DFT results

1. Ge₂Ta (space group P3₁12), neutral Ta monovacancy (V(Ta)), 27-atom simulation cell, Ge-rich chemical potentials: r2SCAN (remark: doubtful: it includes the strain energy of another functional's geometry) formation enthalpy 1.70 eV